{"compound": "La3Ir2C2Sb", "space_group": "Pmmm", "method": "r²SCAN+rVV10", "magnetic moment [μB/atom]": 0.0}
{"compound": "LaAg(IO3)4", "space_group": "Cc", "method": "r²SCAN+rVV10", "E_f [eV atom⁻¹]": -0.9}
{"compound": "LiPd6ZnIn4", "space_group": "P-3m1", "method": "r²SCAN", "E_f [eV atom⁻¹]": -0.6}
{"compound": "BiNbS2", "space_group": "R3m", "method": "PBEsol", "magnetic moment [μB/atom]": 0.0}